* In3AlAs2SbP (space group Cm): DFT (LDA) frequency of the highest optical mode at Γ in the computed cell 368.2 cm^-1
* orthorhombic TiNbO4 (space group #65): DFT-r2SCAN (remark: without LO-TO splitting) top zone-centre optical mode 655 cm^-1
* tetragonal BaGaAlSe4 (space group #125), -1.5% biaxial strain parallel to (001): DFT-r2SCAN strain energy 2.546 meV/atom, average in-plane stress (tensile positive) -0.956 GPa
* rhombohedral ordered ZnS0.8Te0.2 (space group #160), P = 4.5 GPa: r2SCAN+SOC mean atomic volume 20.1 Å^3/atom
* trigonal In3Al3P5N (space group #156): PET-MAD-S 1.6 (machine-learned potential) softest optical mode frequency at q = 0 (negative if unstable) 40.22 cm^-1
* monoclinic LaYTe2F2 (space group #10): DFT-PBEsol mean atomic volume 25.6 Å^3/atom
* HfIr2Si2 (space group I4/mmm): PET-OMat-S (machine-learned potential) softest optical mode frequency at q = 0 (negative if unstable) 55.16 cm^-1
* cubic Ti6PtAl (space group #200): r2SCAN+SOC E_form -0.47 eV atom⁻¹
* tetragonal BaAu2O2 (space group #141): DFT-HSE06 softest optical mode frequency at q = 0 (negative if unstable) -72.30 cm^-1
* monoclinic Li2Pb2S3 (space group #12): DFT (LDA) (remark: doubtful: it relaxed to a cell whose proportions differ from the given one's by over 8%) softest optical mode frequency at q = 0 (negative if unstable) 55.29 cm^-1
* rhombohedral PtAl4 (space group #166): DFT-r2SCAN mean atomic volume 15.6 Å^3/atom
* Hf4PdPt3Ge4 (space group P-43m): DFT-PBEsol C44 81.53 GPa, Poisson's ratio (Hill) 0.324, polycrystalline longitudinal elastic wave velocity vl 4.440 km/s, polycrystalline transverse sound velocity 2.266 km/s, θD from the mean sound velocity 283.7 K